formula  case  method  remark  harmonic wavenumber [cm-1]  harmonic wavenumber with D in place of H [cm-1]
hydroxylated monoclinic HfO2(-111), with 2.3 terminal OH and 2.3 bridging OH per nm²  band of the Hf-O stretch of O bonded to Hf and Si (mixed with the skeletal bend at Si bonded to two C, N and O; one mode per cell) at the reacting site after the step O-H* + SiMe2(NMe2)2 → O-SiMe2(NMe2)* + HNMe2, 1.3 nm² cell  r2SCAN+rVV10  such values missed their lab check in r2SCAN+rVV10; the product may have lower forms; less sure, as it couples to atoms that were held  490  462